InGa2Al3P6 (space group C2, no. 5), (100) face, 17.6 Å thick by WC -> electron affinity (EA) 4.40 eV
potassium borohydride (space group P4_2/nmc, no. 137), (001) face, 6.5 Å thick by DFT (LDA) -> electron affinity (EA) 1.21 eV
La2Ti2O7, (110) film, about 12 Å thick (on the ordered crystal's own axes), with Se for the outermost O by mBEEF -> electron affinity (EA) 3.60 eV
HgZnSSe (space group Pm, no. 6), (010) face, 6.0 Å thick by DFT (PBEsol) -> electron affinity (EA) 4.22 eV